Simulation summary

Q: What does r2SCAN+rVV10 give for wurtzite ZnS with Cd on 50% of the cation sites (stress-free, one quasi-random Zn24Cd24S48 cell, lowest unconstrained path found for polarization reversal in 48 formula units)?
A: The transition-state volume per cation is 45.09 Å3, the ratio of lattice constants c/a at the transition state is 1.630 and the theoretical band gap Eg (at the transition state) is 2.04 eV.

Task: estimate the r2SCAN+rVV10 result for polar orthorhombic (Pca21) HfO2 with Nd on 6.25% of the cation sites and compensating vacancies on 1.56% of the O sites ((001) film at -2% biaxial strain, one quasi-random Hf30Nd2O63 cell, lowest unconstrained path found for polarization reversal in 32 formula units) (remark: 4f levels left out).
Answer: transition-state volume per cation 32.92 Å3 and theoretical band gap Eg (at the transition state) 4.04 eV

Q: What does r2SCAN+rVV10 give for a rocksalt (RS) Al0.67Sc0.33N supercell with substitutional doping of 8.33 Si per 100 cations and 8.33 C per 100 anions (relaxed lattice parameters and positions (zero stress), one Al28Sc16Si4C4N44 SQS, no configurational averaging)?
A: The unit-cell volume per cation site is 18.95 Å3.

Q: What does r2SCAN+rVV10 give for polar orthorhombic (Pca21) ZrO2 with In on 6.25% of the cation sites and compensating vacancies on 1.56% of the O sites (clamped to the polar phase's (111) plane at +2% biaxial strain, in its own lowest orientation, one quasi-random Zr30In2O63 cell)?
A: The unit-cell volume per cation site is 34.80 Å3 and the mean in-plane stress (tensile positive) is 5.8 GPa.

Q: What does r2SCAN+rVV10 give for wurtzite AlN with Zn on 8.33% of the cation sites and Hf on 8.33% of the cation sites ((0001) film at +1% biaxial strain, one quasi-random Al40Zn4Hf4N48 cell, lowest unconstrained path found for polarization reversal in 48 formula units)?
A: The transition-state volume per cation is 22.06 Å3, the ratio of lattice constants c/a at the transition state is 1.565 and the theoretical band gap Eg (at the transition state) is 2.83 eV.

Q: What does r2SCAN+rVV10 give for layered hexagonal (held flat) Al0.75Sc0.25N with Zr on 6.25% of the cation sites and compensating vacancies on 2.08% of the cation sites (clamped to the wurtzite phase's (0001) plane at -3% biaxial strain, one quasi-random Al32Sc12Zr3N48 cell)?
A: The unit-cell volume per cation site is 20.61 Å3, the c/a axial ratio is 1.484 and the mean in-plane stress (tensile positive) is -37.8 GPa.

Task: estimate the r2SCAN+rVV10 result for rock-salt Al0.67Sc0.33N co-doped with 2.08 at.% Zn and 2.08 at.% Ti (cation basis) (relaxed lattice parameters and positions (zero stress), one Al30Sc16TiZnN48 SQS, no configurational averaging).
Answer: unit-cell volume per cation site 18.82 Å3

Q: What does r2SCAN+rVV10 give for Sr,Ta-codoped polar orthorhombic Hf0.5Zr0.5O2 (Pca2₁) with 6.25% Sr and 12.5% Ta on the cation sites (zero stress, one Hf13Zr13Ta4Sr2O64 SQS supercell, coherent switching, oxygen moving across the cation planes, Pbcm pathway)?
A: The transition-state volume per cation is 33.12 Å3 and the theoretical band gap Eg (at the transition state) is 3.67 eV.

Task: estimate the r2SCAN+rVV10 result for polar orthorhombic (Pca21) ZrO2 with Er on 6.25% of the cation sites and compensating vacancies on 1.56% of the O sites ((111) film at -2% biaxial strain, one quasi-random Zr30Er2O63 cell, uniform polarization reversal through the tetragonal structure) (remark: 4f levels left out).
Answer: transition-state volume per cation 33.66 Å3 and theoretical band gap Eg (at the transition state) 4.05 eV

Q: What does r2SCAN+rVV10 give for tetragonal (P42/nmc) Hf0.5Zr0.5O2 with Sn on 6.25% of the cation sites (clamped to the polar phase's (111) plane at +2% biaxial strain, in its own lowest orientation, one quasi-random Hf15Zr15Sn2O64 cell) (remark: the tetragonal cell is distorted, and is tetragonal only on average)?
A: The unit-cell volume per cation site is 33.96 Å3 and the mean in-plane stress (tensile positive) is 1.1 GPa.

Task: estimate the r2SCAN+rVV10 result for polar o-Hf0.5Zr0.5O2 with 12.5% of the cations replaced by Al and 3.12% of the O sites left vacant as compensation (in-plane cell vectors of the polar phase's (111) plane scaled by 0% biaxial strain, own orientation of lowest energy, one special quasi-random Hf14Zr14Al4O62 cell) (remark: the best-oriented polar phase is strongly distorted).
Answer: unit-cell volume per cation site 32.84 Å3 and mean in-plane stress (tensile positive) -0.3 GPa

Task: estimate the r2SCAN+rVV10 result for wurtzite GaN with Sr on 4.17% of the cation sites and Ge on 4.17% of the cation sites (stress-free, one quasi-random Ga44Sr2Ge2N48 cell, uniform polarization reversal through the layered hexagonal structure).
Answer: transition-state volume per cation 22.76 Å3, ratio of lattice constants c/a at the transition state 1.409 and theoretical band gap Eg (at the transition state) 1.64 eV

Task: estimate the r2SCAN+rVV10 result for wurtzite-type AlN with indium substituted on 8.33% and gadolinium on 8.33% of the cation sites (relaxed lattice parameters and positions (zero stress), one Al40In4Gd4N48 SQS, no configurational averaging).
Answer: unit-cell volume per cation site 22.63 Å3, c/a axial ratio 1.596 and mean wurtzite internal parameter u 0.3828

Q: What does r2SCAN+rVV10 give for titanium-doped Hf0.5Zr0.5O2 in the polar Pca2_1 phase, Ti on 12.5% of cation sites ((001) film, +2% biaxial strain, Hf14Zr14Ti4O64 SQS cell, homogeneous polarization switching with polar and spacer layers interchanged)?
A: The transition-state volume per cation is 34.04 Å3 and the theoretical band gap Eg (at the transition state) is 3.40 eV.

Q: What does r2SCAN+rVV10 give for zinc-blende-type GaN alloyed with Zn and W at cation fractions of 12.5% and 4.17%, respectively (relaxed lattice parameters and positions (zero stress), one Ga40Zn6W2N48 SQS, no configurational averaging)?
A: The unit-cell volume per cation site is 23.05 Å3.

Q: What does r2SCAN+rVV10 give for zincblende BeO with 25% Zn cation substitution (relaxed lattice parameters and positions (zero stress), one Be36Zn12O48 SQS, no configurational averaging)?
A: The unit-cell volume per cation site is 15.78 Å3.